Au2HgIn3Y3 (P-62m) | r2SCAN | shear modulus of elasticity 42 GPa | tensile modulus 109 GPa
UCo4B4 (P42/nmc), no spin | r2SCAN | shear modulus of elasticity 110 GPa | tensile modulus 291 GPa
InAlO3 (Pnma) | PBE | shear modulus of elasticity 102 GPa | tensile modulus 259 GPa
B9Gd (P-3m1) | r2SCAN | shear modulus of elasticity 82.9 GPa | tensile modulus 211 GPa
GaYZn (P6_3mc) | r2SCAN | shear modulus of elasticity 64.1 GPa | tensile modulus 152 GPa
BaPtSb (P63/mmc) | r2SCAN | shear modulus of elasticity 24 GPa | tensile modulus 64 GPa
GaTh2 (I4/mcm) | r2SCAN | shear modulus of elasticity 33 GPa | tensile modulus 85 GPa
Cl6Cu2Pt (C2/m) | r2SCAN+rVV10 | shear modulus of elasticity 12 GPa | tensile modulus 31 GPa